First-principles data

1. am-Ga$_2$O$_3$, Ga atom (bonded to 5 O; to 6 O without the defect; 2.58 Å from the defect) at an O vacancy (charge +2; the missing O was bonded to 4 Ga; nearest metals Ga at 1.9 Å, Ga at 2.1 Å, Ga at 2.4 Å, Ga at 2.6 Å and Ga at 3.1 Å): LAK on r²SCAN geometries (remark: such values missed their lab check; a learned potential made the glass) quadrupole coupling C_Q of ⁷¹Ga 16.9 MHz
2. a-In-Ga-O (cation ratio In:Ga = 1:2), Ga atom (bonded to 5 O; to 6 O without the defect; 3.65 Å from the defect) at interstitial H (charge -1; as a hydroxyl; nearest metals In at 2.6 Å, In at 2.7 Å, Ga at 2.9 Å, Ga at 3.0 Å and Ga at 3.2 Å): r2SCAN (remark: such values missed their lab check; a learned potential made the glass; metals trap two of the electrons, and in HSE06 such forms are almost never as stable as charge +1; includes a lasting rearrangement of the glass) quadrupole coupling C_Q of ⁷¹Ga -16.2 MHz, field-gradient asymmetry η 0.38
3. amorphous phase of In-Ga-Zn-O with 3:1:2 cation stoichiometry, Ga atom (bonded to 4 O; 3.21 Å from the defect) at an O vacancy holding one H (charge +1; as H on metal; the missing O was bonded to 1 In, 1 Ga and 2 Zn; nearest metals Zn at 2.0 Å, Zn at 2.0 Å, In at 2.5 Å, Ga at 2.9 Å and Ga at 3.2 Å): LAK on r²SCAN geometries (remark: such values missed their lab check; a learned potential made the glass) quadrupole coupling C_Q of ⁷¹Ga 11.0 MHz
4. amorphous phase of In-Ga-Zn-O with 2:3:1 cation stoichiometry, Ga atom (bonded to 4 O; 3.15 Å from the defect) at interstitial H (charge -1; as H on metal; nearest metals Zn at 1.6 Å, Ga at 2.6 Å, Ga at 2.7 Å, Ga at 3.1 Å and Ga at 3.1 Å): HSE06 on r²SCAN geometries (remark: such values missed their lab check; a learned potential made the glass; usually not the lowest form at this charge) quadrupole coupling C_Q of ⁷¹Ga -19.8 MHz
5. amorphous In-Ga-Zn oxide (In:Ga:Zn = 4:1:1), Ga atom (bonded to 5 O at 1.85 to 2.30 Å), defect-free, quenched sample 1: r2SCAN (remark: such values missed their lab check; a learned potential made the glass; the sign means little, as η is near 1) quadrupole coupling C_Q of ⁷¹Ga -17.8 MHz, field-gradient asymmetry η 0.95
6. amorphous In-Ga-Zn oxide (In:Ga:Zn = 1:3:6), Ga atom (bonded to 4 O; to 5 O without the defect; 3.63 Å from the defect) at an O vacancy holding two H (charge 0; as two H on metals; the missing O was bonded to 1 Ga and 3 Zn; nearest metals Zn at 2.0 Å, Zn at 2.1 Å, Ga at 2.6 Å, Zn at 2.8 Å and Zn at 3.3 Å): HSE06 on r²SCAN geometries (remark: such values missed their lab check; a learned potential made the glass; the sign means little, as η is near 1) quadrupole coupling C_Q of ⁷¹Ga 10.2 MHz
7. amorphous phase of In-Ga-Zn-O with 3:2:1 cation stoichiometry, Ga atom (bonded to 4 O; 3.93 Å from the defect) at an O vacancy holding one H (charge -1; as H on metal; the missing O was bonded to 2 In and 2 Ga; nearest metals Ga at 2.0 Å, In at 2.1 Å, In at 2.2 Å, Ga at 2.2 Å and In at 3.5 Å): LAK on r²SCAN geometries (remark: such values missed their lab check; a learned potential made the glass; metals trap two of the electrons, and in HSE06 such forms are almost never as stable as charge +1) quadrupole coupling C_Q of ⁷¹Ga 10.8 MHz
8. InGaZnO$_4$ quenched into the amorphous state at 270 K ps⁻¹, Ga atom (bonded to 4 O; 3.20 Å from the defect) at interstitial H (charge -1; as H on metal; nearest metals Zn at 1.7 Å, In at 1.9 Å, Zn at 2.6 Å, Ga at 2.8 Å and Ga at 3.0 Å): HSE06 on r²SCAN geometries (remark: such values missed their lab check; a learned potential made the glass; usually not the lowest form at this charge) quadrupole coupling C_Q of ⁷¹Ga 7.3 MHz
9. a-Ga-Zn-O (cation ratio Ga:Zn = 1:2), Ga atom (with a share of the trapped electrons; neighbours O at 1.85, 1.91 and 1.99 Å; nearest metal Ga at 2.42 Å; 1.72 Å from the defect) at an O vacancy (charge 0; the missing O was bonded to 2 Ga and 2 Zn; nearest metals Ga at 1.6 Å, Ga at 1.7 Å, Zn at 2.6 Å, Zn at 2.8 Å and Zn at 3.3 Å): r2SCAN (remark: such values missed their lab check; a learned potential made the glass; includes a lasting rearrangement of the glass) quadrupole coupling C_Q of ⁷¹Ga -29.1 MHz, field-gradient asymmetry η 0.47
10. amorphous Ga-Zn oxide (Ga:Zn = 1:1), Ga atom (bonded to 4 O; 2.49 Å from the defect) at interstitial H (charge -1; as a hydroxyl; nearest metals Ga at 2.5 Å, Ga at 2.5 Å, Zn at 2.5 Å, Zn at 2.6 Å and Zn at 2.8 Å): LAK on r²SCAN geometries (remark: such values missed their lab check; a learned potential made the glass; metals trap two of the electrons, and in HSE06 such forms are almost never as stable as charge +1) quadrupole coupling C_Q of ⁷¹Ga 18.5 MHz
11. amorphous In-Ga oxide (In:Ga = 1:5), Ga atom (bonded to 4 O; 3.80 Å from the defect) at an O vacancy holding one H (charge +1; as H on metal; the missing O was bonded to 3 Ga; nearest metals Ga at 1.9 Å, Ga at 2.1 Å, Ga at 2.3 Å, In at 3.0 Å and Ga at 3.4 Å): LAK on r²SCAN geometries (remark: such values missed their lab check; a learned potential made the glass) quadrupole coupling C_Q of ⁷¹Ga -21.9 MHz
12. amorphous Ga-Zn oxide (Ga:Zn = 2:1), Ga atom (bonded to 4 O; 3.78 Å from the defect) at an O vacancy (charge +2; the missing O was bonded to 3 Ga; nearest metals Ga at 2.0 Å, Ga at 2.2 Å, Ga at 2.4 Å, Zn at 3.1 Å and Ga at 3.1 Å): LAK on r²SCAN geometries (remark: such values missed their lab check; a learned potential made the glass) quadrupole coupling C_Q of ⁷¹Ga -19.7 MHz
13. amorphous In-Ga-Zn oxide (In:Ga:Zn = 2:2:1), Ga atom (bonded to 4 O; 2.51 Å from the defect) at interstitial H (charge -1; as a hydroxyl; nearest metals Ga at 2.5 Å, In at 2.7 Å, Ga at 3.2 Å, In at 3.2 Å and Ga at 3.5 Å): r2SCAN (remark: such values missed their lab check; a learned potential made the glass; it may ionize in a larger cell; metals trap two of the electrons, and in HSE06 such forms are almost never as stable as charge +1; includes a lasting rearrangement of the glass) quadrupole coupling C_Q of ⁷¹Ga 18.0 MHz, field-gradient asymmetry η 0.29
14. amorphous phase of In-Ga-Zn-O with 2:1:3 cation stoichiometry, Ga atom (bonded to 4 O; 3.20 Å from the defect) at an O vacancy holding one H (charge -1; as H on metal; the missing O was bonded to 2 In, 1 Ga and 1 Zn; nearest metals In at 2.1 Å, Zn at 2.1 Å, Ga at 2.1 Å, In at 2.2 Å and Zn at 3.3 Å): LAK on r²SCAN geometries (remark: such values missed their lab check; a learned potential made the glass; metals trap two of the electrons, and in HSE06 such forms are almost never as stable as charge +1; includes a lasting rearrangement of the glass; the sign means little, as η is near 1) quadrupole coupling C_Q of ⁷¹Ga -9.1 MHz
15. amorphous phase of In-Ga-Zn-O with 3:1:1 cation stoichiometry, Ga atom (bonded to 4 O and 1 H; to 4 O without the defect; 1.84 Å from the defect) at interstitial H (charge -1; as H on metal; nearest metals In at 1.8 Å, Ga at 1.8 Å, In at 3.1 Å, Ga at 3.1 Å and In at 3.4 Å): r2SCAN (remark: such values missed their lab check; a learned potential made the glass; usually not the lowest form at this charge) quadrupole coupling C_Q of ⁷¹Ga -10.9 MHz, field-gradient asymmetry η 0.42
16. amorphous phase of In-Ga-Zn-O with 1:2:1 cation stoichiometry, Ga atom (bonded to 4 O at 1.85 to 1.89 Å), defect-free, quenched sample 2: r2SCAN (remark: such values missed their lab check; a learned potential made the glass) quadrupole coupling C_Q of ⁷¹Ga 14.2 MHz, field-gradient asymmetry η 0.26
17. amorphous phase of In-Ga-Zn-O with 2:1:1 cation stoichiometry, Ga atom (neighbours O at 1.83, 1.88 and 1.89 Å; H at 1.71 Å; nearest metal Zn at 2.63 Å; 1.71 Å from the defect) at an O vacancy holding two H (charge +2; as one H on metal and a hydroxyl; the missing O was bonded to 1 In, 1 Ga and 1 Zn; nearest metals Ga at 1.8 Å, Zn at 2.1 Å, In at 2.1 Å, Ga at 3.0 Å and Zn at 3.6 Å): r2SCAN (remark: such values missed their lab check; a learned potential made the glass; includes a lasting rearrangement of the glass) quadrupole coupling C_Q of ⁷¹Ga 18.9 MHz, field-gradient asymmetry η 0.65
18. amorphous phase of In-Ga-Zn-O with 1:3:2 cation stoichiometry, Ga atom (bonded to 5 O at 1.87 to 2.09 Å), defect-free, quenched sample 4: r2SCAN (remark: such values missed their lab check; a learned potential made the glass) quadrupole coupling C_Q of ⁷¹Ga -12.9 MHz, field-gradient asymmetry η 0.37
19. amorphous phase of In-Ga-Zn-O with 1:4:1 cation stoichiometry, Ga atom (bonded to 4 O at 1.81 to 1.94 Å), defect-free, quenched sample 1: LAK on r²SCAN geometries (remark: such values missed their lab check; a learned potential made the glass) quadrupole coupling C_Q of ⁷¹Ga 26.1 MHz
20. amorphous In-Ga oxide (In:Ga = 1:1), Ga atom (bonded to 6 O at 1.88 to 2.17 Å), defect-free, quenched sample 3: r2SCAN (remark: such values missed their lab check; a learned potential made the glass) quadrupole coupling C_Q of ⁷¹Ga 23.3 MHz, field-gradient asymmetry η 0.42
21. amorphous phase of In-Ga-Zn-O with 4:2:3 cation stoichiometry, Ga atom (bonded to 4 O; 2.90 Å from the defect) at an O vacancy (charge +2; the missing O was bonded to 1 In, 1 Ga and 2 Zn; nearest metals Zn at 2.3 Å, Zn at 2.3 Å, Ga at 2.9 Å, Ga at 3.2 Å and In at 3.7 Å): r2SCAN (remark: such values missed their lab check; a learned potential made the glass; includes a lasting rearrangement of the glass) quadrupole coupling C_Q of ⁷¹Ga 11.9 MHz, field-gradient asymmetry η 0.22
22. amorphous In-Ga oxide (In:Ga = 2:1), Ga atom (bonded to 4 O; 3.94 Å from the defect) at an O vacancy holding two H (charge 0; as two H on metals; the missing O was bonded to 3 In and 1 Ga; nearest metals Ga at 1.9 Å, In at 2.2 Å, In at 2.3 Å, In at 2.5 Å and In at 3.4 Å): LAK on r²SCAN geometries (remark: such values missed their lab check; a learned potential made the glass) quadrupole coupling C_Q of ⁷¹Ga 15.2 MHz
23. amorphous Ga-Zn oxide (Ga:Zn = 5:1), Ga atom (bonded to 4 O; 3.42 Å from the defect) at an O vacancy holding one H (charge -1; as H on metal; the missing O was bonded to 3 Ga; nearest metals Ga at 1.3 Å, Ga at 2.0 Å, Ga at 2.4 Å, Ga at 3.0 Å and Ga at 3.5 Å): LAK on r²SCAN geometries (remark: such values missed their lab check; a learned potential made the glass; metals trap two of the electrons, and in HSE06 such forms are almost never as stable as charge +1) quadrupole coupling C_Q of ⁷¹Ga 41.9 MHz
24. amorphous In-Ga-Zn oxide (In:Ga:Zn = 5:1:3), Ga atom (bonded to 5 O; to 6 O without the defect; 3.67 Å from the defect) at an O vacancy holding two H (charge 0; as two H on metals; the missing O was bonded to 3 In and 1 Zn; nearest metals In at 1.9 Å, In at 2.5 Å, In at 2.5 Å, Zn at 2.6 Å and In at 3.6 Å): HSE06 on r²SCAN geometries (remark: such values missed their lab check; a learned potential made the glass; the sign means little, as η is near 1) quadrupole coupling C_Q of ⁷¹Ga -17.7 MHz